{"formula": "Mg6CuZn(100) surface", "sg": "#139", "case": "8.8 Å film", "xc": "r²SCAN", "remark": "doubtful", "D(E) averaged from about 0.2 eV below to about 0.2 eV above EF [states/eV per atom]": 0.353}
{"formula": "Hf2CoNi6(001) surface", "sg": "#12", "case": "17.8 Å film", "xc": "optPBE-vdW", "D(E) averaged from about 0.2 eV below to about 0.2 eV above EF [states/eV per atom]": 1.070, "DOS spin polarization near EF [%]": -11.76, "maximum spin magnetic moment on a single atom [Bohr magnetons]": 0.720}
{"formula": "Ga2SiSe", "sg": "#122", "xc": "r²SCAN", "conduction-band effective mass [m₀]": 0.19}
{"formula": "YbZn11", "sg": "#141", "case": "Cd_Zn defect (site 1 of 3), 1 in 22", "xc": "HSE06", "D(E) averaged from about 0.4 eV below to about 0.4 eV above EF [states/eV per atom]": 0.165}
{"formula": "Fe3Sn", "sg": "P63/mmc", "case": "(10-10) surface, 4.6 Å film", "xc": "MACE-MPA-0 (machine-learned potential)", "surface energy σ [J/m²]": 1.04}
{"formula": "ScNiPt4", "sg": "#65", "xc": "r²SCAN", "E_form [eV per atom]": -0.57}
{"formula": "TiNbWAl9", "sg": "#8", "xc": "r²SCAN", "cell length a [angstrom]": 9.275, "length of lattice vector b [angstrom]": 3.805, "cell length c [angstrom]": 11.40}
{"formula": "Cu2HgGeSSe3", "sg": "#8", "xc": "PBEsol", "arithmetic mean of the Voigt and Reuss shear moduli [GPa]": 24.92, "Young's modulus E in the Hill approximation [GPa]": 66.72, "Hill-averaged Poisson ratio": 0.339, "speed of sound (longitudinal, polycrystalline) [km s⁻¹]": 4.011, "transverse elastic wave velocity in the polycrystal [km s⁻¹]": 1.981, "θD from the mean sound velocity [K]": 236.8}
{"formula": "BSe (boron monoselenide)", "sg": "#160", "case": "2D sheet, 1 layer", "xc": "HSE06+D3", "mean nearest-neighbour distance [angstrom]": 1.894, "z_max − z_min of the atomic positions [angstrom]": 3.565, "cell length a [angstrom]": 3.219}
{"formula": "IrAgCu2Al4", "sg": "#156", "case": "Al_Ag^0 defect, 32-atom cell", "xc": "r²SCAN", "D(E) averaged from about 0.4 eV below to about 0.4 eV above EF [states/eV per atom]": 0.229}
{"formula": "HfNb4MoN6", "sg": "R3", "case": "W substituting for Hf, 1 in 4", "xc": "MACE-MPA-0 (machine-learned potential)", "energy of substitution [eV]": 3.47}
{"formula": "FePtPdCu", "sg": "#119", "case": "Al_Pt defect, 1 in 8", "xc": "vdW-DF2", "D(E) averaged from about 0.4 eV below to about 0.4 eV above EF [states/eV per atom]": 0.663, "DOS spin polarization near EF [%]": -52.48, "net μ_spin per cell [Bohr magnetons]": 28.32, "maximum spin magnetic moment on a single atom [Bohr magnetons]": 2.995}
{"formula": "Pt2Te3", "sg": "C2/m", "case": "Mg substituting for Pt (next to 3 Pt and 3 Te), 1 in 12", "xc": "HSE06", "D(E) averaged from about 0.4 eV below to about 0.4 eV above EF [states/eV per atom]": 0.285}
{"formula": "CuAuO2", "sg": "P63/mmc", "case": "(10-10) surface, 7.7 Å film", "xc": "r²SCAN", "magnetic moment [μB per atom]": 0.00}
{"formula": "La2RuAlO6(11-20) surface", "sg": "#148", "case": "11.1 Å film", "xc": "HSE06", "calculated bandgap [eV]": 1.78}
{"formula": "In7P2As2Sb3", "sg": "#1", "case": "Va_In^0 defect (site 1 of 7), 28-atom cell, from the pure elements", "xc": "MS-B86bl", "remark": "doubtful: it includes the strain energy of another functional's geometry", "energy of formation [eV]": 2.89}